Formula, Symmetry, Case, Method, Remark, Result
zinc blende GaAs, F4̄3m, "Agᵢ, in the lowest form on its migration path", HSE06, a rival form or path lies close; the same calculation in r2SCAN missed its lab check, "V_rel (q = +1, E_F = VBM) 17.7 Å^3; charge-state +1 relaxation volume, Fermi level pinned to the conduction band edge 36.5 Å^3"
cubic BAs, -, "V_B–Be_B complex, in its lowest form at each charge", r2SCAN, the spin is unsure; the pair may not be bound; not checked against measurements, "V_rel (q = -2, E_F = VBM) 2.4 Å^3; charge-state -2 relaxation volume, Fermi level pinned to the conduction band edge 4.7 Å^3; minimum dE_f/dε over defect orientations for biaxial tensile strain in the (001) plane, q = -2, E_F at the VBM -91 meV/%; maximum dE_f/dε over defect orientations for biaxial tensile strain in the (001) plane, q = -2, E_F at the VBM 85 meV/%; minimum ∂E_form/∂ε over orientations, uniaxial tension along [110] with lateral relaxation, charge state -2, Fermi level at E_v -86 meV/%; upper limit over orientations of the formation energy vs. tensile strain slope, uniaxial stress along [110], charge -2, Fermi energy at the valence band edge 169 meV/%"
zinc-blende AlAs, F-43m, "N on As's site next to a vacancy of As, in the lowest form on its migration path", HSE06, not checked against measurements, "V_rel (q = -1, E_F = VBM) -58.1 Å^3; charge-state -1 relaxation volume, Fermi level pinned to the conduction band edge -54.7 Å^3"
bixbyite In2O3, Ia-3, "Mg on In's site next to Mg on In's site, in its lowest form at each charge", r2SCAN, the pair may not be bound; not checked against measurements, "V_rel (q = -2, E_F = VBM) -7.2 Å^3; charge-state -2 relaxation volume, Fermi level pinned to the conduction band edge -18.0 Å^3; minimum dE_f/dε over defect orientations for biaxial tensile strain in the (001) plane, q = -2, E_F at the VBM 74 meV/%; maximum dE_f/dε over defect orientations for biaxial tensile strain in the (001) plane, q = -2, E_F at the VBM 78 meV/%; minimum ∂E_form/∂ε over orientations, uniaxial tension along [110] with lateral relaxation, charge state -2, Fermi level at E_v 20 meV/%; upper limit over orientations of the formation energy vs. tensile strain slope, uniaxial stress along [110], charge -2, Fermi energy at the valence band edge 32 meV/%"
wurtzite AlN, -, "V_N–Be_Al complex, in its lowest form at each charge", r2SCAN, not checked against measurements, "V_rel (q = +1, E_F = VBM) -1.0 Å^3; charge-state +1 relaxation volume, Fermi level pinned to the conduction band edge 5.7 Å^3; dΔE_f/dε for (001) in-plane biaxial strain (positive in tension), q = +1, ε_F = 0 at the VBM 89 meV/%; minimum ∂E_form/∂ε over orientations, uniaxial tension along [100] with lateral relaxation, charge state +1, Fermi level at E_v 14 meV/%; upper limit over orientations of the formation energy vs. tensile strain slope, uniaxial stress along [100], charge +1, Fermi energy at the valence band edge 68 meV/%"
zinc blende InP, F4̄3m, "V_P–Si_In complex, in its lowest form at each charge", HSE06, the pair may not be bound, "V_rel (q = +2, E_F = VBM) -2.1 Å^3; charge-state +2 relaxation volume, Fermi level pinned to the conduction band edge 26.3 Å^3; dΔE_f/dε for (001) in-plane biaxial strain (positive in tension), q = +2, ε_F = 0 at the VBM 8 meV/%; minimum ∂E_form/∂ε over orientations, uniaxial tension along [110] with lateral relaxation, charge state +2, Fermi level at E_v -10 meV/%; upper limit over orientations of the formation energy vs. tensile strain slope, uniaxial stress along [110], charge +2, Fermi energy at the valence band edge 19 meV/%"
alpha-Al2O3, R-3c, "Ga on Al's site next to La on Al's site, in its lowest form at each charge", r2SCAN, not checked against measurements, "relaxation volume in charge state 0 21.2 Å^3; slope of the defect formation energy versus biaxial strain in the (001) plane (tensile positive) for charge state 0 -698 meV/%; minimum ∂E_form/∂ε over orientations, uniaxial tension along [100] with lateral relaxation, charge state 0 -250 meV/%; strain derivative of the defect formation energy for uniaxial stress along [100] (tensile strain positive), charge state 0, maximum over defect orientations -244 meV/%"
monoclinic HfO₂, -, "Hᵢ–Ca_Hf complex, in its lowest form at each charge", r2SCAN, not checked against measurements, "V_rel (q = -1, E_F = VBM) 9.1 Å^3; charge-state -1 relaxation volume, Fermi level pinned to the conduction band edge 8.2 Å^3; dΔE_f/dε for (001) in-plane biaxial strain (positive in tension), q = -1, ε_F = 0 at the VBM -176 meV/%; ∂E_form/∂ε for [100] uniaxial loading with free lateral relaxation, tensile strain positive, charge -1, Fermi energy at the VBM -115 meV/%"
α-GaN, -, "In_Ga–B_Ga complex, in its lowest form at each charge", HSE06, not checked against measurements, "relaxation volume in charge state 0 -6.4 Å^3; slope of the defect formation energy versus biaxial strain in the (001) plane (tensile positive) for charge state 0 115 meV/%; minimum ∂E_form/∂ε over orientations, uniaxial tension along [100] with lateral relaxation, charge state 0 29 meV/%; strain derivative of the defect formation energy for uniaxial stress along [100] (tensile strain positive), charge state 0, maximum over defect orientations 45 meV/%"
alpha-quartz SiO2, P3221, "Sn on Si's site next to interstitial Na, in its lowest form at each charge", HSE06, not checked against measurements, "V_rel (q = +1, E_F = VBM) 25.3 Å^3; charge-state +1 relaxation volume, Fermi level pinned to the conduction band edge 42.1 Å^3; dΔE_f/dε for (001) in-plane biaxial strain (positive in tension), q = +1, ε_F = 0 at the VBM -99 meV/%; minimum ∂E_form/∂ε over orientations, uniaxial tension along [100] with lateral relaxation, charge state +1, Fermi level at E_v -75 meV/%; upper limit over orientations of the formation energy vs. tensile strain slope, uniaxial stress along [100], charge +1, Fermi energy at the valence band edge 7 meV/%"
diamond cubic Si, -, "V_Si–Bi_Si complex, in its lowest form at each charge", r2SCAN, the spin is unsure, "relaxation volume in charge state 0 1.7 Å^3; min. slope of formation energy vs. (001) biaxial tensile strain across orientational variants of the defect, charge 0 -34 meV/%; maximum dE_f/dε over defect orientations for biaxial tensile strain in the (001) plane, charge state 0 -2 meV/%; minimum ∂E_form/∂ε over orientations, uniaxial tension along [110] with lateral relaxation, charge state 0 -36 meV/%; strain derivative of the defect formation energy for uniaxial stress along [110] (tensile strain positive), charge state 0, maximum over defect orientations 13 meV/%"
diamond-cubic Ge, Fd3̄m, "P_Ge–Al_Ge complex, in its lowest form at each charge", r2SCAN, -, "relaxation volume in charge state 0 -2.8 Å^3; slope of the defect formation energy versus biaxial strain in the (001) plane (tensile positive) for charge state 0 16 meV/%; minimum ∂E_form/∂ε over orientations, uniaxial tension along [110] with lateral relaxation, charge state 0 6 meV/%; strain derivative of the defect formation energy for uniaxial stress along [110] (tensile strain positive), charge state 0, maximum over defect orientations 9 meV/%"
beta-Si₃N₄, -, "V_N–Hf_Si complex, in its lowest form at each charge", HSE06, not checked against measurements, "V_rel (q = +1, E_F = VBM) 5.1 Å^3; charge-state +1 relaxation volume, Fermi level pinned to the conduction band edge 7.3 Å^3; dΔE_f/dε for (001) in-plane biaxial strain (positive in tension), q = +1, ε_F = 0 at the VBM -115 meV/%; minimum ∂E_form/∂ε over orientations, uniaxial tension along [100] with lateral relaxation, charge state +1, Fermi level at E_v -110 meV/%; upper limit over orientations of the formation energy vs. tensile strain slope, uniaxial stress along [100], charge +1, Fermi energy at the valence band edge 39 meV/%"
ZnTe, F-43m, "vacancy of Zn next to interstitial H, in its lowest form at each charge", r2SCAN, not checked against measurements, "relaxation volume in charge state 0 -6.7 Å^3; min. slope of formation energy vs. (001) biaxial tensile strain across orientational variants of the defect, charge 0 -1 meV/%; maximum dE_f/dε over defect orientations for biaxial tensile strain in the (001) plane, charge state 0 29 meV/%; minimum ∂E_form/∂ε over orientations, uniaxial tension along [110] with lateral relaxation, charge state 0 -11 meV/%; strain derivative of the defect formation energy for uniaxial stress along [110] (tensile strain positive), charge state 0, maximum over defect orientations 27 meV/%"
hafnon (HfSiO₄), -, "V_Hf–Si_Hf complex, in its lowest form at each charge", HSE06, not checked against measurements, "V_rel (q = -2, E_F = VBM) 9.5 Å^3; charge-state -2 relaxation volume, Fermi level pinned to the conduction band edge 1.6 Å^3; dΔE_f/dε for (001) in-plane biaxial strain (positive in tension), q = -2, ε_F = 0 at the VBM -54 meV/%; minimum ∂E_form/∂ε over orientations, uniaxial tension along [100] with lateral relaxation, charge state -2, Fermi level at E_v -72 meV/%; upper limit over orientations of the formation energy vs. tensile strain slope, uniaxial stress along [100], charge -2, Fermi energy at the valence band edge 21 meV/%"
tetragonal TiAl, P4/mmm, "V_Al–He complex, He next to 5 Ti and 7 Al, one Ti atom moved from its own site to a site of Al", r2SCAN, "run without spin, though r2SCAN would give the crystal moments; rough, from a coarse k-mesh", V_rel 2.8 Å^3
hexagonal TaSi₂, P6₂22, "Hᵢ, most stable site, H next to 2 Si and 2 Ta", r2SCAN, "rough, from a coarse k-mesh", V_rel 2.5 Å^3
4H-SiC, P6₃mc, "V_C–Mg_Si complex, in its lowest form at each charge", DD-r2SCAN, not checked against measurements, "relaxation volume in charge state 0 4.3 Å^3; slope of the defect formation energy versus biaxial strain in the (001) plane (tensile positive) for charge state 0 -121 meV/%; minimum ∂E_form/∂ε over orientations, uniaxial tension along [100] with lateral relaxation, charge state 0 -60 meV/%; strain derivative of the defect formation energy for uniaxial stress along [100] (tensile strain positive), charge state 0, maximum over defect orientations -42 meV/%"
ZrSiO4, I41/amd, "Al on Si's site next to a vacancy of O, in its lowest form at each charge", HSE06, not checked against measurements, "V_rel (q = +2, E_F = VBM) 5.6 Å^3; charge-state +2 relaxation volume, Fermi level pinned to the conduction band edge 14.5 Å^3"
wurtzite ZnO, P63mc, "Pb on Zn's site, in its lowest form at each charge", r2SCAN, not checked against measurements, "V_rel (q = +2, E_F = VBM) 16.0 Å^3; charge-state +2 relaxation volume, Fermi level pinned to the conduction band edge 19.3 Å^3; dΔE_f/dε for (001) in-plane biaxial strain (positive in tension), q = +2, ε_F = 0 at the VBM -201 meV/%; ∂E_form/∂ε for [100] uniaxial loading with free lateral relaxation, tensile strain positive, charge +2, Fermi energy at the VBM -53 meV/%"
HfZrO₄, Pc, "La_Zr–La_Hf complex, an ordered alloy, in its lowest form at each charge", DD-r2SCAN, not checked against measurements, "relaxation volume in charge state 0 29.0 Å^3; slope of the defect formation energy versus biaxial strain in the (001) plane (tensile positive) for charge state 0 -530 meV/%; ∂E_form/∂ε for [100] uniaxial loading with free lateral relaxation, tensile strain positive, charge 0 -136 meV/%"
cubic Y2O3, Ia-3, "Ge on Y's site next to Hf on Y's site, in its lowest form at each charge", r2SCAN, not checked against measurements, "relaxation volume in charge state 0 -4.3 Å^3; min. slope of formation energy vs. (001) biaxial tensile strain across orientational variants of the defect, charge 0 -20 meV/%; maximum dE_f/dε over defect orientations for biaxial tensile strain in the (001) plane, charge state 0 82 meV/%; minimum ∂E_form/∂ε over orientations, uniaxial tension along [110] with lateral relaxation, charge state 0 -19 meV/%; strain derivative of the defect formation energy for uniaxial stress along [110] (tensile strain positive), charge state 0, maximum over defect orientations 68 meV/%"
rock salt TaC, -, "V_Ta–Nb_Ta complex, in the lowest form on its migration path", RPBE, a rival form or path lies close; not checked against measurements, V_rel -2.4 Å^3
rutile SnO₂, P4₂/mnm, "Nb_Sn–In_Sn complex, in its lowest form at each charge", HSEsol, not checked against measurements, "relaxation volume in charge state 0 1.8 Å^3; slope of the defect formation energy versus biaxial strain in the (001) plane (tensile positive) for charge state 0 -41 meV/%; ∂E_form/∂ε for [100] uniaxial loading with free lateral relaxation, tensile strain positive, charge 0 -8 meV/%"